compound, space group, case, functional, remark, result
wurtzite AlN, -, "substitutional silicon on the aluminum site adjacent to substitutional silicon on the aluminum site, charge 0, C1 but nearly Cs symmetry, atom: the defect's Si with the longer distance to its nearest N, with 3 N and 2 Al as neighbours", DFT (r2SCAN), -, "ωE (stiffest axis, all other atoms clamped) 554 1/cm; Einstein wavenumber along the intermediate principal axis (all other atoms fixed) 537 1/cm; Einstein-oscillator wavenumber ν̃_E for one atom vibrating along its axis of smallest force constant in an otherwise rigid lattice 426 1/cm"
α-cristobalite SiO2(101) with 4.9 single silanols per nm², -, "band of the bend of CH bonded to two C and Ru (mixed with the skeletal bend at CH bonded to two C and Ru; the 5th highest in wavenumber of 8 such; one mode per cell) at the reacting site after the step Ru(chd)(CO)3 → Ru(chd)(CO)2* + CO (chd = 1,3-cyclohexadiene), 1.6 nm² cell", rev-vdW-DF2, not checked against measurements; the product may have lower forms, IR intensity per cell with the field normal to the surface 0.0 km/mol
gas-phase ligand exchange Ru(acac)2(CO)2 + SiH(CH3)3 → RuH(acac)(CO)2 + Si(CH3)3(OC(CH3)(CHC(CH3)(O))), -, acac: acetylacetonate, r2SCAN-D4//ωB97X-D3(BJ), not checked against measurements, enthalpy change of the reaction at 298 K 20.4 kJ/mol
amorphous In-Ga-Zn oxide (In:Ga:Zn = 2:1:2), -, "O atom (bonded to 2 In and 1 Ga; 3.44 Å from the defect) at interstitial H (charge -1; as a hydroxyl; nearest metals Ga at 2.3 Å, Ga at 2.5 Å, Ga at 2.6 Å, Zn at 2.6 Å and In at 2.6 Å)", DFT (r2SCAN), "not checked against measurements; a learned potential made the glass; metals trap two of the electrons, and in HSE06 such forms are almost never as stable as charge +1; includes a lasting rearrangement of the glass; without the cell's charged background, about 0.2 eV higher per unit of positive charge; with the core hole its sign may differ", O 1s BE shift (initial state only) vs. mean O BE of the defect-free film -0.63 eV; initial-state oxygen 1s core-electron binding energy minus that of the same atom without the defect -0.37 eV
ZnO (P63mc) with Mn on 1.39% of the Zn sites (5.9×10²⁰ cm⁻³), -, "periodic array of neutral dopants, at the undoped r2SCAN lattice, no spin-orbit coupling", DFT (r2SCAN), not checked against measurements, projection of the CBM state onto Mn 0.6 %; Ec(minority spin) − Ec(majority spin) 0.019 eV
SiC, "P6_3mc, no. 186", "Ta on Si's site at the Si core of the Frank partial of vacancy type, polytype 4H, Burgers vector b = 1/4[0001], line sense ⟨11-20⟩, fault lying in (0001), best core structure located, defects 12.3 Å apart along the core", DFT (r2SCAN), this method missed its lab check in Si, "defect–dislocation binding energy at EF = EV + 0.57 eV, positive for attraction 1.26 eV; defect–dislocation binding energy at EF = EV + 1.74 eV, positive for attraction 1.60 eV"
wurtzite GaN, P63mc, "Be on Ga's site next to Fe on Ga's site, charge 0, spin 3, about C1 symmetry, nucleus: N with 3 Ga at 1.94 Å, 3.83 Å from the atom with the most spin", r2SCAN on HSE06 geometries, a state with opposed spins is lower; not HSE06's ground state, ¹⁴N quadrupole coupling constant e²qQ/h 4.01 MHz; net spin within the atom's Voronoi cell 0.745 electrons
"Al(CH3)2Cl* dissociation to Al(CH3)2* + Cl* on the Al/Sc termination of Al3Sc(111), Cp-precovered at 3.0 nm⁻²", -, surface cell area 2.03 nm², rev-vdW-DF2, this method missed its lab check on clean surfaces' barriers; the saddle has no imaginary mode on a rigid slab; the surface itself rearranges; may include a further rebuilding of the surface, TS energy vs. gas-phase reactant -0.56 eV
Si(100)-(2×1):H with one H bonded to each Si of every dimer, -, "band of the bend of SiH bonded to three Si (8 modes per cell) at the reacting site after the step Si-H* + Hf(MeCp)2Me(OMe) → Si-Hf(MeCp)2(OMe)* + CH4, cell area 1.2 nm²", DFT (PBEsol), not checked against measurements; the product may have lower forms, IR intensity per cell with the field normal to the surface 1.3 km/mol
surface reaction Co(CH2CHCH2)(CO)3(ads) → Co(CH2CHCH)(CO)3(ads) + H(ads) on Co/Si-terminated CoSi(100) initially covered with CH2CHCH2 at 2.6 per nm², -, surface cell area 1.56 nm², harmonic transition-state theory on optB88-vdW//rev-vdW-DF2, "the same calculation in rev-vdW-DF2 missed its lab check on clean surfaces' barriers; any barrier to entering the layer is left out; may be too fast, as any rise to the separated fragments isn't counted", "log10(reaction probability per collision from the gas) at 300 °C, site blocking by the layer ignored 0.0"
O vacancy with added 2 H near the interface of Hf0.5Zr0.5O2/SiO2 on Si(001), -, d = 0.1 Å into a-Hf0.5Zr0.5O2 from the first SiO2/Hf0.5Zr0.5O2 interface (interface 2), hybrid DFT (HSE06), one site in one model; includes a wider rearrangement of the stack; not checked against measurements, binding energy (positive if bound) relative to 2 separate atoms of interstitial H 4.8 Å into the amorphous Hf0.5Zr0.5O2 (Fermi level at the CBM of Si) 0.37 eV
Li-P co-doped wurtzite AlN with 16.7% Li and 16.7% P on the cation sites, -, "fully relaxed, one Al32Li8P8N48 SQS, uniform switching through the layered hexagonal (P6_3/mmc) structure", r2SCAN+rVV10, this method missed its lab check; real films switch at far lower fields, forward intrinsic coercive field (maximum-slope estimate from the switching path) 23.2 MV/cm; intrinsic Ec from the steepest slope of the path (backward) 27.3 MV/cm
gas-phase ligand exchange Cu(dmap)2 + BCl3 → Cu(dmap)Cl + BCl2OCH(CH2N(CH3)2)(CH3), -, dmap: 1-dimethylamino-2-propoxide, transition-state theory with Eckart tunneling on ωB97M-V//ωB97X-D3(BJ), "not checked against measurements; in ωB97M-V at 300 °C it's limited by collisions, so only an upper bound; overstated, as the saddle lies below the reactants", "log₁₀ reaction probability per collision (100 °C, high-pressure limit) 0.0; log₁₀ reaction probability per collision (200 °C, high-pressure limit) 0.0; log₁₀ reaction probability per collision (300 °C, high-pressure limit) 0.0; log₁₀ reaction probability per collision (400 °C, high-pressure limit) 0.0"
amorphous phase of In-Ga-Zn-O with 1:2:1 cation stoichiometry, -, "O atom (bonded to 2 In and 2 Ga at 1.94 to 2.11 Å), defect-free, melt-quenched sample 8", HSE06 on r2SCAN geometries, such values missed their lab check; a learned potential made the glass, ¹⁷O NMR quadrupolar coupling parameter C_Q -1.30 MHz
GeH4 adsorbed on germanium (100)-(2×1) terminated with one H per dimer atom, -, associative (non-dissociative) adsorption at 0.78 nm⁻², rev-vdW-DF2//r2SCAN+rVV10, not checked against measurements, Ead (negative values indicate attraction to the surface) -0.19 eV
interstitial C at the Σ5 (310)[001] symmetric tilt grain boundary in bcc Mo, -, "52-site bicrystal, 5.2 Å wide at its narrowest, GBs every 13 Å, one C atom per 0.31 nm² of GB, strained along the GB normal at 0 K with lateral lattice constants fixed, ε = 0 at the pristine bicrystal length, positive = tensile", RPBE, not fully relaxed, axial stress at an applied strain of 15% 20.4 GPa
ordered In0.75Al0.25As, "P-43m, no. 215", "silver interstitial, ordered alloy", hybrid DFT (HSE06), -, "nearest-neighbour Ag–As distance, charge state +1 2.65 Å"
pristine monoclinic HfO2(001), -, "surface Hf atom (bonded to 5 O, and to O of the adsorbate; 0.8 Å below the adsorbate-free surface's top heavy atom; one of 2 alike) beside intact adsorbed Si(OEt)4, surface coverage 0.95 nm⁻²", r2SCAN ΔSCF on r2SCAN+rVV10 geometries, "its lab check passed, but had no case like this; the surface is metastable, as it has a lower form; partly dissociated, with a bond stretched by over 18%; at best metastable, as a reacted form is lower; less sure for a transition metal in a compound", Hf 4f7/2 relative binding energy (substrate line set to zero) 0.02 eV; ΔBE_initial(Hf 4f7/2) vs. substrate peak -0.13 eV; final-state relaxation term in BE(Hf 4f7/2) − BE(substrate Hf 4f7/2) 0.15 eV
N_O near the a-SiO2/a-InGaZnO4 interface, -, "a-InGaZnO4 side, 2.5 Å from interface 1, local coordination 1 Ga + 1 In + 1 Zn", HISS, one site in one model; a metastable level in HSE06; a nearby site is lower; a lower state of another sort isn't counted; includes a wider rearrangement of the stack; not converged with the cell's size; the same calculation in HSE06 missed its lab check, +3/+2 trap level above the valence band edge of amorphous InGaZnO4 1.59 eV
NbN, "P-6m2, no. 187", "vacancy-mediated migration of silver, substitutional on the N site, paired with V_N", RPBE on r2SCAN geometries, not checked against measurements; an upper bound; activation energies built on it missed their lab check, "migration energy in the (001) plane 2.79 eV; upper bound on the migration barrier for three-dimensional diffusion 3.92 eV; highest saddle-point energy for solute jumps, relative to the most stable solute–vacancy pair 1.08 eV"
WO(CH3O)2F2···CH3OH precursor complex on the gas-phase protolysis pathway to WO(CH3O)3F + HF, -, multiplicity: singlet, ωB97M-V//ωB97X-D3(BJ), not checked against measurements, ΔH_298 with respect to the isolated reactants -71.5 kJ/mol
gas-phase ligand-exchange reaction CoCl2 + Al(C2H5)3 → Co(C2H5)Cl + Al(C2H5)2Cl, -, -, ωB97X-D3(BJ), -, "Co–Cl bond distance (reacting bond, first reactant) 2.09 Å; Co-Cl Mayer BO (reacting bond, reactant 1) 1.13; Hirshfeld charge of Co in the first reactant 0.44 e; length of the reacting Al–C bond in the second reactant 1.96 Å; second-reactant Mayer bond order for the Al–C bond that undergoes reaction 1.03; Hirshfeld charge of the aluminum atom in the second reactant 0.57 e"
zinc-blende SiGe, F-43m, "Ga on Si's site next to interstitial H, an ordered alloy, charge -1, spin 1/2, about Cs symmetry, nucleus: Ga with 4 Ge at 2.40 to 2.41 Å, part of the defect, 4.36 Å from the atom with the most spin", hybrid DFT (HSE06), this charge is never the stable one; probably depends on the cell's size; the isotropic part lacks core polarization, principal value of A(⁶⁹Ga) closest to zero -4.57 MHz; ⁶⁹Ga principal hyperfine coupling constant (second largest in magnitude) -5.61 MHz; largest-magnitude principal value of the ⁶⁹Ga hyperfine tensor -6.71 MHz
ordered Hf0.5Zr0.5O2, "P-1, no. 2", "substitutional scandium on the hafnium site, ordered alloy", DD-RSH-CAM, -, "nearest-neighbour Sc–O distance, charge state +1 2.06 Å; displacement of Sc from the lattice site in charge state +1 0.21 Å; nearest-neighbour Sc–O distance, charge state -1 2.06 Å; displacement of Sc from the lattice site in charge state -1 0.03 Å"
single Sb adatom on a clean WC(0001) slab terminated by W, -, -, rev-vdW-DF2, not checked against measurements, "Ead, free-atom reference (negative for exothermic adsorption) -4.590 eV"
Cu, "Fm-3m, no. 225", "cleavage through a sheet of Ru on Cu sites in the (111) plane, ruthenium sheet concentration 6.03/nm², equivalent to 1 in every 3 primitive planar cells, neutral supercell, split at an interlayer distance of 2.06 Å", r2SCAN+rVV10 on r2SCAN geometries, the same calculation in r2SCAN missed its lab check, "change in relaxed work of separation per Ru atom (bulk-to-surface segregation energy, negative if embrittling) 0.17 eV; relaxed (W_sep − W_sep,pure)/W_sep,pure 4.4 %"
WS2, "P6_3/mmc, no. 194", "2H, relaxed (pure) shear in the (10-10)[-12-10] system", rev-vdW-DF2, the same calculation in r2SCAN+rVV10 missed its lab check; in r2SCAN+rVV10 an instability sets in before the peak, "τ_ideal (true shear stress, first peak) 12.3 GPa"
interstitial H near the interface of SiO2 on relaxed Si0.25Ge0.75(001), -, "0.6 Å into the Si0.25Ge0.75 from interface 2, bonded to 2 Si at charge +1, bonded to 1 Si at charge -1", hybrid DFT (HSE06), one site in one model; its rebonding leaves an atom further out short of a bond; this method missed its lab check, "73Ge isotropic hyperfine interaction at the main spin-bearing atom, charge state 0 -108.3 MHz"
B1 MgO, -, "substitutional zirconium on the magnesium site, charge +1, spin 1/2, about D4h symmetry, nucleus: O with 6 Mg at 2.07 to 2.11 Å, 4.71 Å from the atom with the most spin, mean of 8 alike", hybrid DFT (HSE06), -, "isotropic hyperfine interaction with the oxygen-17 nucleus -1.07 MHz; axial component of the ¹⁷O hyperfine tensor, (A∥ − A_iso)/2 -0.21 MHz; ¹⁷O NQCC 0.16 MHz; electric field gradient asymmetry parameter 0.14; net spin within the atom's Voronoi cell 0.001 electrons"
β-Si3N4(0001) functionalized with 6.0 NH2 and 6.0 NH per square nanometer, -, "reaction B-N-H* + SiH2Cl2 → B-N-SiH2Cl* + HCl (next cycle's ligand exchange; following N-H* + BCl3 → N-BCl2* + HCl and then N-BCl2* + NH3 → N-BCl(NH2)* + HCl and then N-BCl(NH2)* + NH3 → N-B(NH2)2* + HCl; the grafted B is bonded to one NH of the surface), 1.50 nm² supercell", RPBE//r2SCAN+rVV10, not checked against measurements, "binding energy of the reactant to the surface (negative if bound) 0.18 eV; final-state energy with the by-product desorbed, referenced to the isolated reactants 0.64 eV; E(separated products) − E(separated reactants) at the best site found 0.41 eV; reaction energy ΔE from non-interacting reactants to adsorbed products, desorption not included 0.03 eV; E_des of the gas-phase product 0.61 eV"
amorphous phase of In-Ga-Zn-O with 1:4:1 cation stoichiometry, -, "O atom (bonded to 2 Ga and 1 Zn; 2.65 Å from the defect) at an O vacancy holding one H (charge -1; as H on metal; the missing O was bonded to 1 In, 2 Ga and 1 Zn; nearest metals Ga at 1.7 Å, Zn at 2.1 Å, In at 2.3 Å, Ga at 2.6 Å and Ga at 3.4 Å)", DFT (r2SCAN), "not checked against measurements; a learned potential made the glass; metals trap two of the electrons, and in HSE06 such forms are almost never as stable as charge +1; includes a lasting rearrangement of the glass; without the cell's charged background, about 0.2 eV higher per unit of positive charge; with the core hole its sign may differ", O 1s BE shift (initial state only) vs. mean O BE of the defect-free film -0.39 eV; initial-state oxygen 1s core-electron binding energy minus that of the same atom without the defect 0.00 eV
hafnon (HfSiO4), -, "substitutional copper on the hafnium site, total magnetization (μB): 1 for q = -2, 0 for q = -3", DD-r2SCAN, such values missed their lab check, "relaxation energy in charge state -2, from the equilibrium geometry of charge state -3 1.07 eV; Huang–Rhys factor for lattice relaxation after the charge-state change -3 → -2, evaluated in charge state -2 25; effective phonon energy ħΩ in charge state -2, along the -2/-3 configuration coordinate 36 meV; relaxation energy in charge state -3, from the equilibrium geometry of charge state -2 1.06 eV; Huang–Rhys factor for lattice relaxation after the charge-state change -2 → -3, evaluated in charge state -3 25; effective phonon energy ħΩ in charge state -3, along the -2/-3 configuration coordinate 34 meV"